formula; space group; case; functional; remark; highest optical phonon frequency at Γ [cm-1]
Sc2SeS; #166; -; PET-OMat-S (machine-learned potential); without LO-TO splitting; 337
In2Sb2S3Te3; R-3m; -; rVV10; without LO-TO splitting; 225
InGa5P3As3; P3m1; -; MACE-MPA-0 (machine-learned potential); without LO-TO splitting; 347
SrCd2PtPb; #107; on the lattice of SrMg2PtPb; GGA-PBEsol; without LO-TO splitting; 146